crystal, symmetry, case, method, adsorption energy of intact H2O (r²SCAN) [eV]
HfN4Zr4(001) surface, "I4/m, No. 87", -, r2SCAN, -0.74
FeIr5(131) surface, "Cmmm, No. 65", -, r2SCAN, -0.52
IrSiTi(210) surface, "Pnma, No. 62", -, r2SCAN, -1.03
SiTaTi(011) surface, "Fddd, No. 70", -, r2SCAN, -1.07
CoLa3Sn7(001) surface, "Amm2, No. 38", -, r2SCAN, -0.67
InSnTe2(10-14) surface, "R-3m, No. 166", -, r2SCAN, -0.39
AlFe(101) surface, "P4/mmm, No. 123", -, r2SCAN, -0.34
AsPdTe(100) surface, "P2_13, No. 198", -, r2SCAN, -0.22
B6Mn5(131) surface, "Cmmm, No. 65", -, r2SCAN, -0.68
N4YZr3(100) surface, "Pm-3m, No. 221", -, r2SCAN, -0.71
B6Fe12Nd(02-21) surface, "R-3m, No. 166", -, r2SCAN, -0.84
ZrTa3B4, Pmm2, (001) surface, r2SCAN, -1.14
NbRuTa2(110) surface, "Fm-3m, No. 225", -, r2SCAN, -0.85
GaZn2Zr(111) surface, "P4/mmm, No. 123", -, r2SCAN, -0.73
Ti2NbAl, Cmcm, (001) surface, r2SCAN, -0.89
Nb3Ni(111) surface, "Pm-3n, No. 223", -, r2SCAN, -1.03
Ta4W2Mo3, I4/mmm, (110) surface, r2SCAN, -0.72
Cu6Pd12Pt(0001) surface, "R-3, No. 148", -, r2SCAN, -0.45
TaMoB, Cmcm, (111) surface, r2SCAN, -0.99
As2BaRh(010) surface, "Cmcm, No. 63", -, r2SCAN, -0.76
CoIn2(011) surface, "Fddd, No. 70", -, r2SCAN, -0.28
Co5Ga6, Immm, (001) surface, r2SCAN, -0.33
NdTe(100) surface, "Fm-3m, No. 225", -, r2SCAN, -0.70
BaZn12, I4/mmm, (110) surface, r2SCAN, -0.76
MnPt4(121) surface, "I4/m, No. 87", -, r2SCAN, -0.69
InTa3(211) surface, "Pm-3n, No. 223", -, r2SCAN, -1.15
BPd6(001) surface, "C2/c, No. 15", -, r2SCAN, -0.40
Au3Zn, Pm-3m, (111) surface, r2SCAN, -0.47
BiIn2Pr(111) surface, "P4/mmm, No. 123", -, r2SCAN, -0.72
Mn3Ga2Al2, C2/m, (112) surface, r2SCAN, -0.38
In5Te(20-1) surface, "Cm, No. 8", -, r2SCAN, -0.23